Simulation summary

According to r²SCAN with HSE06 band edges, Cr on Al's site in GaAl7N8 (Cm) (an ordered alloy, on the 4b site with 4 N neighbours at a mean 1.89 Å) (remark: a charge may not be stable; this method missed its lab check) has a maximum stable charge state of 3 e and a lowest stable charge state q of -2 e.